DFT results

Formula; Space group; Method; Shear modulus [GPa]; Young's modulus [GPa]
ZnCuV₃; P4/nmm, No. 129; r2SCAN meta-GGA; 46; 125
GaAl2C; P-3m1; r2SCAN meta-GGA; 51; 132